Compound & Symmetry & System & Theory & Calculated band gap [eV] & experimental value \\
\hline
LiCuB2Si2 & P-3m1, #164 & at 3 GPa & vdW-DF-C09 & 0.00 & - \\
TiGeSiO6 & P2, #3 & - & mBJ & 5.11 & - \\
diamond-cubic Ge & - & - & r2SCAN & 0.36 & - \\
NaAsNF & R3m, #160 & - & HSE06@PBE & 2.47 & - \\
CdCu2O3 & P3m1, #156 & -0.8% biaxial strain in the (0001) plane & PBEsol & 0.00 & - \\
SnWO5 & Pmn21 & -4.5% biaxial strain in the (010) plane & revTPSS & 1.17 & - \\
AlBN2 & Pm, #6 & - & GW (G0W0 from PBE) & 2.94 & - \\
Ba2SrTi3O9 & Pmm2, #25 & +1% uniaxial strain along [100] & PBE+U & 2.36 & - \\
Ge3C & R3m & - & LAK & 0.00 & - \\
Sc2In3AlN6 & Pmm2, #25 & at 8 GPa & PBE & 1.24 & - \\
ZrNb2N3 & Immm, #71 & +2.4% biaxial strain in the (100) plane, other dimensions held & LDA (VWN) & 0.00 & - \\
KBiTi2O6 & Fm-3m, #225 & - & PBE+SOC & 1.02 & K0.5Bi0.5TiO3 (alloy, P4mm): optical gap = 3.01 eV (ceramic, direct-gap Tauc plot, UV-visible Tauc plot) \\